crystal	symmetry	experiment	functional	remark	heat of formation [eV/atom]
WSiC2	#156	-	PBE	-	0.2
CuSn3O4	#99	-	LDA	doubtful: it includes the strain energy of another functional's geometry	-1.3
Sr2TiZrO6	#87	-	LAK	doubtful: it includes the strain energy of another functional's geometry	-3.6
Co2Ti2NiCuAl6	#25	-	LDA	doubtful: it includes the strain energy of another functional's geometry	-0.4
Nb3Mo3PtAl	#25	-	r2SCAN	doubtful: it includes the strain energy of another functional's geometry	-0.3
K2CuF4	C2/m	-	PBE	-	-2.2
ScGaAl2N4	#6	-	WC	doubtful: it includes the strain energy of another functional's geometry	-1.2
Bi2Sb2S3Te3	#8	-	LAK	doubtful: it includes the strain energy of another functional's geometry	-0.1
baddeleyite TiO2	-	TiO2 (phase not stated): formation enthalpy -218 kcal/mol (298 K)	PBEsol	-	-3.1
Li4BN2Cl	#123	-	PBEsol	-	-0.9
Mg3Hg5O8	Pm	-	MACE-MPA-0 (machine-learned potential)	-	-1.2
GeZn2O3	#156	-	LDA	doubtful: it includes the strain energy of another functional's geometry	-1.3
CdZn5OTe5	#156	-	r2SCAN+D3(BJ)	-	-0.5
LiAgCl2	#166	-	PBE	-	-1.1
BaSr2Sn3O9	#123	-	PBEsol	-	-2.3
PbWSe4	I41/a	-	PBEsol	-	-0.2